First-principles data

| Crystal | Symmetry | Case | Method | Remark | Result |
|---|---|---|---|---|---|
| non-crystalline Ga-Zn oxide of metal composition Ga:Zn = 1:2 | - | O atom (bonded to 2 Ga and 1 Zn; 2.78 Å from the defect) at an O vacancy (charge 0; the missing O was bonded to 1 Ga and 3 Zn; nearest metals Zn at 1.7 Å, Zn at 1.8 Å, Zn at 1.9 Å, Ga at 3.0 Å and Zn at 3.2 Å) | LAK on r2SCAN geometries | such values missed their lab check; a learned potential made the glass; includes a lasting rearrangement of the glass; the sign means little, as η is near 1 | ¹⁷O quadrupolar coupling constant C_Q 4.78 MHz |
| slab of Pca2_1 Hf$_{0.5}$Zr$_{0.5}$O$_2$(111) in contact on both sides with the (111) surface of short-circuited platinum electrodes | - | 6 cation planes thick, ordered alloy, fcc Pt strained to fit the film, abrupt single-domain model, polarization counted from cubic fluorite, with Y in place of all the outermost cations and 1/2 O removed for each outermost cation at its top interface, polarized away from the top interface | LDA on r2SCAN+rVV10 geometries | the same calculation in HSE06 missed its lab check | electron Schottky barrier height with polarization pointing away from the interface 2.96 eV; electron barrier height for polarization directed toward the interface 2.07 eV; E$_F$ − E$_V$ at the interface that the polarisation points away from 0.99 eV; E$_F$ − E$_V$ at the interface that the polarisation points towards 1.88 eV |
| the reaction MoO2Br2(g) + 9 SiH2I2(g) → MoSi2(s) + 2 SiI3OH(g) + 4 SiHI3(g) + SiBr2(g) + 6 H2(g) | - | - | r2SCAN+rVV10//rev-vdW-DF2 | this method missed its lab check, putting depositions too far uphill | reaction energy (electronic) -3.00 eV; ΔG$_{rxn}$ (200 °C, each gas at 1 bar) -4.16 eV; ΔG$_{rxn}$ (300 °C, each gas at 1 bar) -4.40 eV; ΔG$_{rxn}$ (400 °C, each gas at 1 bar) -4.66 eV |
| Q³ α-cristobalite SiO$_2$(101) surface (4.9 SiOH nm⁻²) | - | band of the bend of OH bonded to Si (mixed with the Si-O stretch of OH bonded to Si; motion of the slab's own bonds; one mode per cell) at the reacting site before the step O-H* + SiH3(NiPr2) → O-SiH3* + HNiPr2, A$_{cell}$ = 1.6 nm² | rev-vdW-DF2 | such values missed their lab check in r2SCAN+rVV10 | wave number (harmonic) 976 cm⁻¹ |
| perovskite BaZrO$_3$ with 1 substitutional Ca_Zr and 1 V_O in 8 formula units | - | most stable of the arrangements considered, mechanically free, symmetry Pm, pseudocubic a, b, c from shortest to longest | LDA | the same calculation in r2SCAN+rVV10 missed its lab check; the cell is polar, so this may be a frozen ferroelectric's response | soft-mode wavenumber along a 101 cm⁻¹; b-axis soft-mode frequency 115 cm⁻¹; frequency of the soft mode polarized along c 138 cm⁻¹; fractional soft-mode contribution to ε$_{ion}$ along a 0.18; soft-mode dielectric strength normalised to the sum over all polar phonons (E ∥ b) 0.15; proportion of the ionic dielectric response along c arising from the soft phonon 0.21 |
| a-InGaZnO (In:Ga:Zn = 1:4:1) | - | O atom (neighbours Ga at 1.92 Å (which has 4 O), Zn at 2.13 Å (4 O), In at 2.14 Å (6 O), In at 2.16 Å (5 O); 3.77 Å from the defect) at an O vacancy holding two H (charge 0; as two H on metals; the missing O was bonded to 2 Ga and 1 Zn; nearest metals Ga at 1.8 Å, Ga at 2.4 Å, Zn at 2.6 Å, Ga at 3.0 Å and Ga at 3.6 Å) | r2SCAN | such values missed their lab check; a learned potential made the glass; includes a lasting rearrangement of the glass | ¹⁷O quadrupolar coupling constant C_Q 2.71 MHz; quadrupolar asymmetry 0.07 |
| hydroxylated (0001) surface of α-Al$_2$O$_3$ at a bridging OH coverage of 15.3 nm⁻² | - | band of the Al-O stretch of OH bonded to two Al (the higher in wavenumber of 2 such; one mode per cell) at the reacting site after the step O-SiMe3* + TiCl4 → O-TiCl3* + SiMe3Cl (earlier: SiMe3(NMe2) binds at O-H and loses NMe2 as HNMe2), A$_{cell}$ = 1.4 nm² | r2SCAN+rVV10 | the product may have lower forms | d$_{avg}$ of the bonds involved in the stretching mode 1.799 angstrom; Cartesian interatomic force constant along the bond 12.0 eV/Å² |
| bare CoSi2(111), ending in a Si-Co-Si trilayer | - | ordered monolayer of the thiol C4H10S (R-SH → RS* + ½ H2, R = butyl), 5.47 molecules/nm², 2 per cell | BEEF-vdW on rev-vdW-DF2 geometries | this kind of calculation missed its lab check; such changes were mostly too negative | work function change upon coating -2.26 eV |
| wurtzite AlN | P63mc | Hf on Al's site, charge 0, spin 1/2, about Cs symmetry, nucleus: N with 3 Al at 1.87 to 1.90 Å and 1 Hf at 2.10 Å, 2.1 Å from the atom with the most spin | r2SCAN on HSE06 geometries | rough, as it's sensitive to the k-mesh; in a test radical the isotropic part was over 25% off the all-electron value | a$_{iso}$(¹⁴N) 6.54 MHz; ¹⁴N anisotropic hyperfine constant b (A∥ = a + 2b) 1.34 MHz |
| Si(100)-(2×1), with one Cl on each dimer atom | - | etch step (*O)2(*SiCl)SiCl + Cl2(g) → (*O)2SiCl2 + *SiCl2 (Cl2 breaking the Si-Si dimer bond; O inserted in two of its back bonds), 1.18 nm² cell | transition-state theory on HSE06-D3(BJ)//r2SCAN+rVV10 with a ωB97M-V cluster correction | r2SCAN+rVV10 missed its lab check on barriers; a lower path may exist | log10 reaction rate (s⁻¹ per free site, from gas, 1 Torr, 25 °C) -15.9; log10 reaction rate (s⁻¹ per free site, from gas, 1 Torr, 250 °C) -8.1; log10 reaction rate (s⁻¹ per free site, from gas, 1 Torr, 600 °C) -3.7; log₁₀[k(25 °C)/s⁻¹] for reaction from the adsorbed complex -9.0; log₁₀[k(250 °C)/s⁻¹] for reaction from the adsorbed complex -0.3 |
| TiSi$_2$(131) surface step C$_2$H$_2$(ad) → CHC(ad) + H(ad) (Strukturbericht C54, Si/Ti-terminated, cell edges a < b < c) | - | - | harmonic transition-state theory on RPBE//rev-vdW-DF2 | - | log10 of the forward rate constant in s⁻¹ at 200 °C -0.7; log10 of the forward rate constant in s⁻¹ at 300 °C 1.8; log10 of the forward rate constant in s⁻¹ at 400 °C 3.6; log10 of the reverse rate constant in s⁻¹ at 300 °C, per site at unit coverages 6.8; log10 of the probability of reaction per surface impingement from the gas at 300 °C 0.0 |
| Ca_i in amorphous LaAlO$_3$ | - | charge state +2, E$_F$ at midgap, averaged over the lowest-energy site of each cell | HSE06 on r2SCAN geometries | not checked against measurements; a learned potential made the glass | solution energy relative to a free Ca atom -5.06 eV |
| gaseous As(NEt2)2(OH) | - | name: bis(diethylamino)(hydroxy)arsine | r2SCAN-D4//ωB97X-D3(BJ) | not checked against measurements; the ion is at best metastable | adiabatic EA -0.37 eV; anion vertical detachment energy 1.28 eV |
| a Ge dangling bond (backed by two Ge and one Si) near the interface of SiO2 on relaxed Si0.25Ge0.75(001) | - | 0.5 Å into the Si0.25Ge0.75 from interface 2, total charge +1, reaction: Ge-H → bare Ge + H in a nearby bond | r2SCAN | one path at one site in one model; the products have a lower arrangement; the same calculation in HSE06 missed its lab check | energy of the final state relative to the neutral passivated site alone and a hole at the valence-band edge of Si$_{0.25}$Ge$_{0.75}$ 2.07 eV |
| hexagonal elemental ruthenium | P6$_3$/mmc | randomly distributed Sb_Ru substitutional defects, concentration of 3.1 per 100 host sites, no thermal vibrations, isotropic average | LDA + Kubo-Greenwood on PBEsol geometries | - | electrical resistivity in the T → 0 limit 26.4 micro-ohm cm; residual resistivity per unit defect concentration 8.4 μΩ cm per % of sites |
| β-Si3N4(10-10) with 4.5 NH2 and 4.5 NH per nm² | - | etch step (*N)3Si(NH2) + HF(g) + HF(g) → (*N)3SiF + HF(g) + NH3(g) (HF replacing NH2, with a second HF as the proton's relay), 1.32 nm² cell | rev-vdW-DF2//r2SCAN+rVV10 | not checked against measurements; a proton is already shared or passed in the adsorbed state | E(slab with both reactants co-adsorbed) − E(slab) − ΣE(isolated molecules) -1.92 eV |